First-principles data

Na2GeBr2Cl2 (Cmmm), +3% strain along the [010] axis, no transverse cell relaxation by PBE0 => computed lowest direct bandgap 4.577 eV
ZnSb2 (Immm), in the unit cell of MgSb2 by r²SCAN => density of states N(E) averaged over approximately E_F ± 0.2 eV 0.422 states/eV per atom
CsOsF6 (R-3m) by HSE => computed band-gap energy 3.71 eV
BeZn3S2Se2 (Cmm2), biaxially strained by +1% in the (001) plane, cell otherwise fixed by r²SCAN => minimum optical phonon frequency ω_min at the Γ point (imaginary modes negative) 84.29 cm-1, mean high-frequency relative permittivity 5.740, orientationally averaged refractive index in the long-wavelength limit 2.396